Computed values

Task: estimate the GGA-PBEsol result for a (110)-oriented surface of Tb-Hg compound TbHg in Pm-3m (5.2 Å thick film).
Answer: surface formation energy 0.9 J/m2

Q: What does vdW-DF give for N incorporated on the C sublattice (N_C) (site 5 of 7) in titanium tantalum niobium carbide (Ti₃TaNb₃C₇) in R3m (14.3% N doping)?
A: The mean density of states in a window of roughly ±0.4 eV centred on E_F is 0.335 states/eV per atom.

Q: What does r²SCAN give for La2Cu7AgSi4 in Cm?
A: The formation energy from the elements is -0.4 eV atom⁻¹.

Q: What does GGA-PBEsol give for Ga incorporated on the Ti sublattice (Ga_Ti) in Ti-Pt compound Ti₃Pt in Pm-3n (1/24 substitution)?
A: The mean density of states in a window of roughly ±0.4 eV centred on E_F is 1.137 states/eV per atom.

Task: estimate the optB88-vdW result for Au incorporated on the Ni sublattice (Au_Ni) in Ni-Ag-In compound Ni₄AgIn in F-43m (1/16 substitution) (remark: not the ground state; doubtful).
Answer: mean density of states in a window of roughly ±0.4 eV centred on E_F 1.021 states/eV per atom

Q: What does GGA-PBEsol give for a (11-20)-oriented surface of lanthanum nickel copper germanide (La₂NiCuGe₂) in P-6m2 (8.3 Å thick film)?
A: The computed energy band gap is 0.0 eV.

Q: What does GGA-PBEsol give for yttrium germanide (YGe) in Pnma?
A: The mean density of states in a window of roughly ±0.2 eV centred on E_F is 0.461 states/eV per atom.

Q: What does r²SCAN give for a neutral vacancy on the Si sublattice (V_Si) (site 5 of 8) in SnGe₂Si₄ in R3m (42 atoms/cell) (remark: doubtful: a label or description may not fit the structure that was computed)?
A: The mean radial displacement of the defect's first coordination shell (positive outward) is -0.572 Å.

Task: estimate the HSE result for ordered Ag₄Al₀.₅Ga₂.₅ in Pm.
Answer: cell volume per atom 17 Å³ per atom

Task: estimate the GGA-PBEsol result for Cd incorporated on the Mg sublattice (Cd_Mg) in Mg-Pd-In compound MgPd₄In₃ in I4/mmm (1/4 substitution).
Answer: ΔE_sub 0.7 eV

Q: What does r2SCAN+rVV10 give for a neutral vacancy on the Br sublattice (V_Br) (site 3 of 3) in lithium thallium manganese bromide (Li₂TlMnBr₆) in P-1 (30 atoms/cell)?
A: The computed max. energy gap near E_F is 1.698 eV and the computed HOMO-LUMO gap is 0.000 eV.

Q: What does HISS give for a neutral N vacancy in V3N2 in R-3c (40-atom cell)?
A: The mean density of states in a window of roughly ±0.4 eV centred on E_F is 0.399 states/eV per atom.

Task: estimate the r²SCAN result for a neutral Ga interstitial in Ba2Pd4Zn3Ga in P-4m2 (30-atom cell).
Answer: mean density of states in a window of roughly ±0.4 eV centred on E_F 0.431 states/eV per atom

Q: What does r2SCAN+D3(BJ) give for a freestanding sheet of NpOI in P4/nmm (layer count 1) (remark: doubtful)?
A: The computed energy band gap is 0.0 eV.

Task: estimate the rVV10 result for Zr₅P₂S₄ in R-3m.
Answer: mean density of states in a window of roughly ±0.4 eV centred on E_F 0.391 states/eV per atom

Task: estimate the BEEF-vdW result for Al substituting for Ga (12-fold site) in Zr3IrGa5 in P31m (1 in 15) (remark: doubtful: it includes the strain energy of another functional's geometry).
Answer: ΔE_sub -0.4 eV